Ga₄AlP₂Sb₃ [#160] by SevenNet-0 (machine-learned potential) → lowest optical phonon at the zone centre (negative if imaginary) 26.57 cm⁻¹
La₃Bi₆SbAs₂ [#12], biaxial ε∥ = +0.5%, (010) plane by PET-OMat-S (machine-learned potential) (remark: doubtful: it relaxed to a cell whose proportions differ from the given one's by over 8%) → lowest optical phonon at the zone centre (negative if imaginary) 17.28 cm⁻¹
Hf₄IrAu [#123] by r2SCAN → lowest optical phonon at the zone centre (negative if imaginary) 63.88 cm⁻¹
LuCo₂Ge₂ [#139] by r2SCAN → lowest optical phonon at the zone centre (negative if imaginary) 104.3 cm⁻¹
ZrPtSe₂Te₂ [#156], uniaxial strain ∥ [11-20]: +0.75% by r2SCAN+D3(BJ) → lowest optical phonon at the zone centre (negative if imaginary) 27.10 cm⁻¹
BaAsPN₄ [#9] by r2SCAN → lowest optical phonon at the zone centre (negative if imaginary) 85.38 cm⁻¹, mean electronic relative permittivity 4.709, long-wavelength refractive index (mean over directions) 2.170
Ca₂NI [#194], biaxial ε∥ = +2%, (10-10) plane by PBEsol → lowest optical phonon at the zone centre (negative if imaginary) 47.47 cm⁻¹, mean electronic relative permittivity 5.774, long-wavelength refractive index (mean over directions) 2.403
CdS [#160], (0001) in-plane biaxial strain of +2.25%, no out-of-plane cell relaxation by Stillinger-Weber (force field) → lowest optical phonon at the zone centre (negative if imaginary) 53.04 cm⁻¹
W₃NbRh₂ [#42] by PBEsol → lowest optical phonon at the zone centre (negative if imaginary) -40.22 cm⁻¹
TaRhAl [#74], lattice parameters set to TaCuAl values by r2SCAN → lowest optical phonon at the zone centre (negative if imaginary) -54.10 cm⁻¹
NaSe3 [Imm2] by HSE06 → lowest optical phonon at the zone centre (negative if imaginary) 58.71 cm⁻¹
MgCd2HgSSe3 [Pm] by PBEsol → lowest optical phonon at the zone centre (negative if imaginary) 25.83 cm⁻¹